SbCl₃F₂ in I4̄, tetragonal; r2SCAN+rVV10 shifted to the HSE06 gap; onset of direct absorption at 1 per μm: 3.48 eV; calculated onset above band gap: 0.12 eV; onset of direct absorption at 10 per μm: 4.95 eV; direct absorption at 589 nm: 0.00 per μm; efficiency of an ideal solar cell 0.5 μm thick by direct absorption: 1.2 %
ThLi₂Rb₂S₄ in C2/m, monoclinic; r2SCAN+rVV10 shifted to the HSE06 gap; onset of direct absorption at 1 per μm: 3.82 eV; calculated onset above band gap: 0.39 eV; onset of direct absorption at 10 per μm: 4.20 eV; direct absorption at 589 nm: 0.00 per μm; efficiency of an ideal solar cell 0.5 μm thick by direct absorption: 0.4 %
alpha-Sn₂Bi₂O₇ in Cc, monoclinic; r2SCAN shifted to the HSE06 gap + SOC; onset of direct absorption at 1 per μm: 3.62 eV; calculated onset above band gap: 0.27 eV; onset of direct absorption at 10 per μm: 3.88 eV; direct absorption at 589 nm: 0.00 per μm; efficiency of an ideal solar cell 0.5 μm thick by direct absorption: 1.0 %
C₁₄H₁₂N₂O₄S in P2₁, monoclinic; r2SCAN+rVV10 shifted to the HSE06 gap; onset of direct absorption at 1 per μm: 3.24 eV; calculated onset above band gap: 0.07 eV; onset of direct absorption at 10 per μm: 4.22 eV; direct absorption at 589 nm: 0.00 per μm; efficiency of an ideal solar cell 0.5 μm thick by direct absorption: 2.1 %
SnK₂TeO₆ in R3, rhombohedral; r2SCAN shifted to the HSE06 gap; onset of direct absorption at 1 per μm: 5.02 eV; calculated onset above band gap: 0.63 eV; onset of direct absorption at 10 per μm: 5.36 eV; direct absorption at 589 nm: 0.00 per μm; efficiency of an ideal solar cell 0.5 μm thick by direct absorption: 0.0 %
BaTeF₆ in Fdd2, orthorhombic; r2SCAN shifted to the HSE06 gap; onset of direct absorption at 1 per μm: 7.15 eV; calculated onset above band gap: 0.03 eV; onset of direct absorption at 10 per μm: 7.24 eV; direct absorption at 589 nm: 0.00 per μm; efficiency of an ideal solar cell 0.5 μm thick by direct absorption: 0.0 %
CsB₇O₁₂H₂ in C2/c, monoclinic; r2SCAN shifted to the HSE06 gap; onset of direct absorption at 1 per μm: 8.11 eV; calculated onset above band gap: 0.41 eV; onset of direct absorption at 10 per μm: 8.41 eV; direct absorption at 589 nm: 0.00 per μm; efficiency of an ideal solar cell 0.5 μm thick by direct absorption: 0.0 %
Ta₂MgSr₃O₉ in P3̄m1, trigonal; r2SCAN shifted to the HSE06 gap; onset of direct absorption at 1 per μm: 5.39 eV; calculated onset above band gap: 0.52 eV; onset of direct absorption at 10 per μm: 5.77 eV; direct absorption at 589 nm: 0.00 per μm; efficiency of an ideal solar cell 0.5 μm thick by direct absorption: 0.0 %
TiIn₂NiO₆ in R3, rhombohedral; r2SCAN+U shifted to the HSE06 gap; onset of direct absorption at 1 per μm: 4.09 eV; calculated onset above band gap: 0.24 eV; onset of direct absorption at 10 per μm: 4.37 eV; direct absorption at 589 nm: 0.00 per μm; efficiency of an ideal solar cell 0.5 μm thick by direct absorption: 0.0 %
CeK₃Br₆ in P2₁/c, monoclinic; r2SCAN+U shifted to the HSE06 gap; onset of direct absorption at 1 per μm: 6.30 eV; calculated onset above band gap: 1.45 eV; onset of direct absorption at 10 per μm: 7.26 eV; direct absorption at 589 nm: 0.00 per μm; efficiency of an ideal solar cell 0.5 μm thick by direct absorption: 0.0 %
ZrTeO₅ in C2/c, monoclinic; r2SCAN shifted to the HSE06 gap; onset of direct absorption at 1 per μm: 5.07 eV; calculated onset above band gap: 1.39 eV; onset of direct absorption at 10 per μm: 5.68 eV; direct absorption at 589 nm: 0.00 per μm; efficiency of an ideal solar cell 0.5 μm thick by direct absorption: 0.0 %
C32H20Cl4Cu2N2O8 in C2/m; r2SCAN+rVV10 shifted to the HSE06 gap; onset of direct absorption at 1 per μm: 4.45 eV; calculated onset above band gap: 0.56 eV; onset of direct absorption at 10 per μm: 5.08 eV; direct absorption at 589 nm: 0.00 per μm; efficiency of an ideal solar cell 0.5 μm thick by direct absorption: 0.0 %
ZnTa2O6 in P321; r2SCAN shifted to the HSE06 gap; onset of direct absorption at 1 per μm: 4.98 eV; calculated onset above band gap: 0.17 eV; onset of direct absorption at 10 per μm: 5.28 eV; direct absorption at 589 nm: 0.00 per μm; efficiency of an ideal solar cell 0.5 μm thick by direct absorption: 0.0 %
PdPr₂RaO₅ in P4/mbm, tetragonal; r2SCAN shifted to the HSE06 gap (remark: 4f levels left out); onset of direct absorption at 1 per μm: 4.12 eV; calculated onset above band gap: 0.09 eV; onset of direct absorption at 10 per μm: 4.29 eV; direct absorption at 589 nm: 0.00 per μm; efficiency of an ideal solar cell 0.5 μm thick by direct absorption: 0.0 %
Ta₂O₅ in Pbam, orthorhombic; r2SCAN shifted to the HSE06 gap; onset of direct absorption at 1 per μm: 4.88 eV; calculated onset above band gap: 0.29 eV; onset of direct absorption at 10 per μm: 5.43 eV; direct absorption at 589 nm: 0.00 per μm; efficiency of an ideal solar cell 0.5 μm thick by direct absorption: 0.0 %
AlGaCdSe₃S in P1, triclinic; r2SCAN+rVV10 shifted to the HSE06 gap; onset of direct absorption at 1 per μm: 3.09 eV; calculated onset above band gap: 0.06 eV; onset of direct absorption at 10 per μm: 3.91 eV; direct absorption at 589 nm: 0.00 per μm; efficiency of an ideal solar cell 0.5 μm thick by direct absorption: 3.6 %